First-principles data

Bi2Sb2STe5 (No. 2), Sn at the Sb position, 1 in every 6 substituted / r2SCAN+D3(BJ) / substitution energy -0.13 eV
CrMn2Ni (No. 123), W at the Cr position, 1 in every 8 substituted / DFT-r2SCAN (remark: doubtful: it includes the strain energy of another functional's geometry) / substitution energy 0.52 eV
BeZnSi2P4 (No. 82), Cu at the Zn position, 1 in every 4 substituted / vdW-DF2 / substitution energy 0.96 eV
IrGe4 (P3121), Sb substituting for Ir, 1 in 6 / DFT (LDA) (remark: doubtful: it includes the strain energy of another functional's geometry) / substitution energy 3.22 eV
γ2-Mn5Al8 (R3m), In substituting for Al (next to 8 Al and 3 Mn), 1 in 16 / DFT-PBEsol (remark: doubtful) / substitution energy 1.06 eV
In2CuMnS4 (No. 121), Zn at the In position, 1 in every 8 substituted / MACE-MPA-0 (machine-learned potential) / substitution energy -1.15 eV
Zr3SnN (Cmcm), Ge substituting for Sn, 1 in 6 / MACE-MPA-0 (machine-learned potential) / substitution energy -0.48 eV
B11 TiAu (P4/nmm), Pt substituting for Au, 1 in 16 / OFR2 (remark: doubtful: it includes the strain energy of another functional's geometry) / substitution energy -0.71 eV
Sc2InN3 (No. 123), S at the N position (next to 1 In and 5 Sc), 1 in every 24 substituted / r2SCAN+D3(BJ)-ATM / substitution energy 1.21 eV
Al2SSe2 (No. 109), Te at the S position, 1 in every 6 substituted / DFT-r2SCAN / substitution energy 0.98 eV
BaRu4Sb12 (No. 204), Pt at the Ru position, 1 in every 8 substituted / DFT-PBEsol / substitution energy -1.42 eV
La2IrAu3Ga4 (No. 21), Cu at the Au position (5-fold site), 1 in every 9 substituted / DFT-PBEsol / substitution energy 0.62 eV
aluminum niobate (No. 109), Hg at the Al position, 1 in every 6 substituted / DFT-HSE06 (remark: doubtful: a missing or small moment may come from starting with too little spin, or none) / substitution energy 9.95 eV
K2LiCrF6 (No. 225), Pt at the Cr position, 1 in every 4 substituted / OFR2 (remark: doubtful: it includes the strain energy of another functional's geometry) / substitution energy 6.98 eV
SrLa2HfO6 (No. 146), S at the O position (next to 1 Hf, 2 La and 1 Sr), 1 in every 18 substituted / DFT-r2SCAN / substitution energy 3.03 eV
RbNaS (No. 129), Cd at the Na position, 1 in every 8 substituted / DFT-r2SCAN / substitution energy 2.25 eV
RuIrO4 (No. 65), N at the O position (next to 2 Ir and 1 Ru), 1 in every 16 substituted / DFT-HSE06 / substitution energy 2.23 eV
TaIrGe (No. 216), Co at the Ir position, 1 in every 8 substituted / PET-OMat-S (machine-learned potential) / substitution energy 0.55 eV
InAl4P2As3 (No. 119), Ti at the In position, 1 in every 5 substituted / SevenNet-0 (machine-learned potential) / substitution energy -0.58 eV
ordered Mg0.25Cd0.75Te (No. 215), S at the Te position, 1 in every 16 substituted / DFT-PBEsol / substitution energy -0.51 eV
YInO3 (P63cm), Pb substituting for In, 1 in 6 / MACE-MPA-0 (machine-learned potential) / substitution energy 2.14 eV
La2CrAl3 (No. 194), W at the Cr position, 1 in every 6 substituted / SevenNet-l3i5 (machine-learned potential) / substitution energy 0.22 eV
ordered W0.5Mo0.5Ni (No. 123), Zr at the W position, 1 in every 8 substituted / r2SCAN+rVV10 / substitution energy -0.85 eV
hafnium tungstate (No. 164), Mo at the W position, 1 in every 6 substituted / DFT-PBEsol / substitution energy 0.59 eV